{"compound": "Co2TaGa", "space_group": "Fm-3m", "system": "transition: Curie", "method": "PBE force theorem, mean field", "MFA Curie temperature from force-theorem Jij [K]": 485}
{"compound": "CoNi₂Pt", "space_group": "I4/mmm", "system": "transition: Curie", "method": "PBE force theorem, mean field", "MFA Curie temperature from force-theorem Jij [K]": 1003}
{"compound": "CrTiO₃", "space_group": "R3c", "system": "transition: Curie", "method": "PBE force theorem, mean field", "MFA Curie temperature from force-theorem Jij [K]": 560}
{"compound": "ScMnCo", "space_group": "Imma", "system": "transition: Curie", "method": "PBE force theorem, mean field", "MFA Curie temperature from force-theorem Jij [K]": 749}
{"compound": "AgRhF6", "space_group": "P-1", "system": "transition: Curie", "method": "PBE force theorem, mean field", "MFA Curie temperature from force-theorem Jij [K]": 118}
{"compound": "Co₃V₃O₈", "space_group": "R-3m", "system": "transition: Curie", "method": "PBE force theorem, mean field", "MFA Curie temperature from force-theorem Jij [K]": 696}
{"compound": "Y₂Fe₆Co₉Al₂", "space_group": "R-3m", "system": "transition: Curie", "method": "PBE force theorem, mean field", "MFA Curie temperature from force-theorem Jij [K]": 1392}
{"compound": "Co₉H", "space_group": "I4/mmm", "system": "transition: Curie", "method": "PBE force theorem, mean field", "MFA Curie temperature from force-theorem Jij [K]": 1515}
{"compound": "MnAu₂", "space_group": "I4/mmm", "system": "transition: Curie", "method": "PBE force theorem, mean field", "MFA Curie temperature from force-theorem Jij [K]": 939}
{"compound": "Heusler Co2TiSn", "space_group": "Fm-3m", "system": "transition: Curie", "method": "PBE force theorem, mean field", "MFA Curie temperature from force-theorem Jij [K]": 534}
{"compound": "MnRuCl₆", "space_group": "C2/c", "system": "transition: Curie", "method": "PBE force theorem, mean field", "MFA Curie temperature from force-theorem Jij [K]": 289}
{"compound": "Mn2Ni4GaGe", "space_group": "R-3m", "system": "transition: Curie", "method": "PBE force theorem, mean field", "MFA Curie temperature from force-theorem Jij [K]": 571}